orthorhombic YMoN3 (Ama2, no. 40) / r²SCAN / average volume of yttrium atoms by Bader partitioning: 13.6 Å^3 / average volume of molybdenum atoms by Bader partitioning: 10.8 Å^3 / average volume of nitrogen atoms by Bader partitioning: 16.2 Å^3